Q: What does DD-PBE0 on HSE06 geometries give for a nitrogen substitutional on oxygen (N_O) in m-zirconium dioxide (charge 0, spin 1/2, on the O site with 3 Zr at a mean 2.09 Å, about C1 symmetry, nucleus: Zr with 6 O at 2.05 to 2.27 Å and 1 N at 2.12 Å, 2.12 Å from the atom with the most spin) (remark: this charge is never the stable one)?
A: The quadrupole interaction constant eQV_zz/h for zirconium-91 is 25.2 MHz and the Voronoi spin population of the atom is -0.003 electrons.

Q: What does DD-PBE0 on HSE06 geometries give for Si on Hf's site in HfZrO4 (Pc) (polar orthorhombic phase, Hf and Zr in alternate (001) planes, charge -1, spin 1/2, about C1 symmetry, nucleus: Zr with 7 O at 2.09 to 2.29 Å, 3.34 Å from the atom with the most spin)?
A: The quadrupole interaction constant eQV_zz/h for zirconium-91 is 19.6 MHz and the Voronoi spin population of the atom is 0.005 electrons.